Q: What does DFT-PBE give for Na3LiI4 in Pm-3m (remark: doubtful: the cell and its end members may not have kept one structure)?
A: The mixing enthalpy with respect to Fm-3m NaI and Fm-3m LiI is 16.80 meV/atom.